Compound, Symmetry, Case, Method, Remark, Result
"slab model of the orthorhombic Pca21 ZrO₂ (001) surface (free-standing, 6 cation layers)", -, "bulk P ∥ c, 1 HCl/face taken up in a 27 Å² cell, P+ and P− faces as cut", r2SCAN+rVV10, "not checked against measurements; the film left that phase as it relaxed, and what it became depends on the search", mean bond length of Cl bound to 2 cations (at the polarization's negative face) 2.69 Å; mean Bader charge of Cl bound to 2 cations (at the polarization's negative face) -0.68 e; mean bond length of O bound to 2 cations (at the polarization's negative face) 1.95 Å; mean Bader charge of O bound to 2 cations (at the polarization's negative face) -1.19 e; mean bond length of O bound to 3 cations (at the polarization's negative face) 2.10 Å; mean Bader charge of O bound to 3 cations (at the polarization's negative face) -1.32 e
Cr-doped monoclinic ZrO₂ (P21/c) with Cr on 6.25% of cation sites and charge-compensating vacancies on 1.56% of O sites, -, "zero stress, one Zr₃₀Cr₂O₆₃ special quasirandom structure (SQS)", GGA-PBEsol, not checked against measurements, mean optical permittivity 5.36
"reactant complex (RC) for AlF₃ + (CH₃)₂NNH₂ → Al(CH₃N(CH₃)NH)F₂ + HF (protolysis, gas phase)", -, spin singlet, ωB97X-D3(BJ), -, entropy at 298 K and 1 bar relative to the separated reactants -171.0 J/(mol K); total Hirshfeld charge on the first reactant's atoms -0.40 e
amorphous SiBCN containing 8 atomic percent hydrogen (modeled as Si₂₈B₂₄N₅₄C₈H₁₀), -, "reaction B-N + HF → B-F + H-N of one molecule with one B-N bond, bond selected as typical, B–N distance 1.43 Å, first shell of 3 N for the attacked B and 3 B for the leaving N, B–N–B angles involving the bond 111°, 123°", r2SCAN+rVV10, this method missed its lab check on reaction energies; the glass is a bond-switching model; this glass's gap and easiest reactions may be those of defects; the attacked bond doesn't fully break, "reaction energy (from the free gas and the empty glass, negative if favourable) -0.15 eV"
rutile GeO2, P42/mnm, "Al on Ge's site, charge -1, no free-carrier scattering, averaged over directions", r2SCAN + T-matrix and Boltzmann transport, this method missed its lab check on dopants that give free carriers; the defect's scattering is probably a little low, lattice thermal conductivity at 300 K (1e17 defects/cm³) 53.5 W/(m K); lattice thermal conductivity at 300 K (1e18 defects/cm³) 53.5 W/(m K); lattice thermal conductivity at 300 K (1e19 defects/cm³) 53.1 W/(m K); lattice thermal conductivity at 300 K (1e20 defects/cm³) 49.8 W/(m K); lattice thermal conductivity at 300 K (1e21 defects/cm³) 35.7 W/(m K)
wurtzite AlN with Zn on 8.33% of the cation sites and Ta on 4.17% of the cation sites, -, "stress-free, one quasi-random Al42Zn4Ta2N48 cell, lowest unconstrained path found for polarization reversal in 48 formula units", DFT-LDA, not checked against measurements, switching barrier 88.0 meV per formula unit
gaseous Rh(allyl), -, name: (allyl)rhodium, ωB97M-V//ωB97X-D3(BJ), -, change in the cation's energy on relaxing from the neutral's geometry -0.13 eV
gas-phase dissociative ionization e⁻ + WCl5(NHMe2) → WCl4(NHMe2)⁺ + Cl + 2 e⁻, -, -, r2SCAN-D4//ωB97X-D3(BJ), not checked against measurements, thermochemical threshold energy at 0 K 10.15 eV
CHCCHCHC adsorbed on the Cu (111) facet, -, -, rev-vdW-DF2, -, shortest bond from adsorbate C to surface Cu 1.92 Å; longest C-C bond length within the adsorbate 1.43 Å; C-H bond length within the adsorbate 1.10 Å
Sn(NMe2)4 adsorbed on amorphous HfO2 with 6.7 OH per nm², -, "non-dissociative adsorption, θ = 0.84 nm⁻²", HSE06-D3//r2SCAN+rVV10, "not checked against measurements; one small patch, and a learned potential made the glass; at best metastable, as a reacted form is lower in r2SCAN+rVV10; a bond of the surface opens", adsorption energy (negative if bound) -1.86 eV
zinc-blende SiGe, F-43m, "vacancy of Si next to interstitial H, an ordered alloy, charge 0, spin 1/2, about Cs symmetry, nucleus: Si with 4 Ge at 2.40 to 2.41 Å, 2.4 Å from the atom with the most spin, mean of 2 alike", DD-PBE0 on HSE06 geometries, -, net spin on the atom (in its Voronoi cell) 0.042 electrons
"surface reaction Ta(CO)₄_ads → Ta(CO)₃_ads + CO_ads on Al₃Ta(110), Al termination", -, -, RPBE//rev-vdW-DF2, this method puts whole depositions too far uphill, reaction energy (each species adsorbed separately) -0.08 eV
clean C54-TiSi₂(001), -, "reaction Ru(tmm)(CO)3 → Ru(tmm)(CO)2* + CO* (with further changes of bonds; Ru(tmm)(CO)3 = tricarbonyl(trimethylenemethane)ruthenium), simulation cell cross-section 1.57 nm²", r2SCAN+rVV10, other bonds change too; the slab has a lower form, Ru-C distance at the transition state (a bond that the reaction breaks) 2.30 Å; lower bound on the transition state's imaginary frequency 131 cm-1
CHCC/CoSi₂(111) (Si-terminated), -, -, RPBE//rev-vdW-DF2, the same calculation in rev-vdW-DF2 missed its lab check, formation energy (against CH4(g) and H2(g)) 5.99 eV
"amorphous multicomponent oxide with In, Ga and Zn cations in a mole ratio of 2:3:1", -, "Ga atom (neighbours O at 1.81 and 1.89 Å; H at 1.58 and 1.62 Å; nearest metal Ga at 3.03 Å; 1.58 Å from the defect) at an O vacancy holding two H (charge 0; as two H on metals; the missing O was bonded to 2 In, 1 Ga and 1 Zn; nearest metals In at 1.8 Å, Ga at 2.1 Å, Zn at 2.4 Å, In at 2.4 Å and In at 3.4 Å)", HSE06 ΔSCF on r2SCAN geometries, not checked against measurements; a learned potential made the glass, core-level Ga 2p binding-energy shift (relative to its element's mean in the defect-free film) -0.12 eV
Sb on In's site in free-standing monolayer InSe, -, -, rev-vdW-DF2, -, most stable charge with Fermi level in mid gap 0.00 e